DFT results

Formula	Symmetry	System	Theory	Remark	Result
CCu2Ta2	R-3m, no. 166	-	r²SCAN	-	density of states within about 0.2 eV of the Fermi energy 0.285 states/eV per atom; G_Hill 79.69 GPa; Young's modulus (Voigt–Reuss–Hill average) 209.5 GPa; c11 314.8 GPa; c12 150.3 GPa; c13 130.0 GPa
HfV2TiN2	Pm	-	GGA-PBEsol	doubtful: the cell's symmetry or starting geometry may have kept it from a lower structure	density of states within about 0.2 eV of the Fermi energy 0.706 states/eV per atom
P3SSc4	Cmmm, no. 65	ε_biax = -1.6% in the (100) plane	r²SCAN+D3(BJ)-ATM	-	density of states within about 0.2 eV of the Fermi energy 0.202 states/eV per atom; E_strained − E_unstrained 6.893 meV per atom; average of the two in-plane principal stresses (tension taken as positive) -3.874 GPa
Ni3PtV6	Amm2, no. 38	-	r²SCAN	-	density of states within about 0.2 eV of the Fermi energy 0.922 states/eV per atom